monoclinic HfO2 [P21/c], C–Sc complex (C_O–Sc_Hf), charge +1, at a 3-fold site of O, C1 symmetry / DFT-r2SCAN (remark: the ground state's spin is unsure) / bond length C-O (at the defect) 1.321 Å / net spin moment 2 μB